Ag₂ZnSiSSe₃ (Cm) by GGA-PBEsol -> average nearest-neighbor distance at the 4-coordinate Zn site 2.447 Å
Zn₃AsCl₂Br (Pm) by GGA-PBEsol -> average nearest-neighbor distance at the 4-coordinate Zn site 2.418 Å